r2SCAN meta-GGA predicts that Ti2TaGe2Si4 [C222, orthorhombic] has a density of states within about 0.2 eV of the Fermi energy of 0.283 states/eV per atom. r2SCAN meta-GGA predicts that Sc2In2S [R-3m, rhombohedral] has a density of states within about 0.2 eV of the Fermi energy of 0.612 states/eV per atom. r2SCAN meta-GGA gives BaCa2LaIr [P4/mmm, tetragonal] (fixed BaCa2LaNi cell) a density of states within about 0.2 eV of the Fermi energy of 0.791 states/eV per atom, a ħω_p (directional average) of 2.734 eV, a ħω_p,ab of 2.744 eV, an intraband plasma energy for polarisation parallel to the c axis of 2.716 eV, a direction-averaged ρλ of 24.43 10⁻¹⁶ Ω m² and a product of resistivity and electron mean free path in the ab plane of 24.18 10⁻¹⁶ Ω m². HSE06 hybrid DFT gives MoC [Cmcm] (on the lattice of MoB) a density of states within about 0.2 eV of the Fermi energy of 0.337 states/eV per atom and an average band velocity magnitude at EF of 7.021 10⁵ m/s. r2SCAN meta-GGA gives Ba2LaZrO6 [C2/m, monoclinic] (12 GPa) a density of states within about 0.2 eV of the Fermi energy of 0.761 states/eV per atom. HISS gives FeMn4 [I4/m, tetragonal] (fixed FeNi4 cell) (remark: doubtful: it relaxed to a cell whose proportions differ from the given one's by over 8%) a density of states within about 0.2 eV of the Fermi energy of 0.400 states/eV per atom, a spin polarization near the Fermi level of -47.83 % and a largest single-site spin moment (m_max) of 3.859 Bohr magnetons. DFT-LDA gives ordered NbW0.5Mo0.5C2 [P3m1, trigonal] a density of states within about 0.2 eV of the Fermi energy of 0.416 states/eV per atom. DFT-LDA gives WMo2Ru5 [Fmm2, orthorhombic] a density of states within about 0.2 eV of the Fermi energy of 0.779 states/eV per atom. rev-vdW-DF2 predicts that Pt2AgAu [P2/m, monoclinic] (+1% isotropic strain within the (001) plane) has a density of states within about 0.2 eV of the Fermi energy of 0.543 states/eV per atom, an average band velocity magnitude at EF of 5.680 10⁵ m/s, an energy relative to the unstrained structure of 3.237 meV atom⁻¹ and an average in-plane stress (tensile positive) of 3.035 GPa. r2SCAN+SOC predicts that AgIn5 [P4/mmm, tetragonal] has a density of states within about 0.2 eV of the Fermi energy of 0.407 states/eV per atom. DFT-LDA predicts that Cr3Si [Pm-3n] (-1% biaxial strain in the (111) plane) has a density of states within about 0.2 eV of the Fermi energy of 0.667 states/eV per atom. LDA+SOC gives ZrRuCu2 [P4/mmm] a density of states within about 0.2 eV of the Fermi energy of 0.209 states/eV per atom and an average band velocity magnitude at EF of 4.324 10⁵ m/s.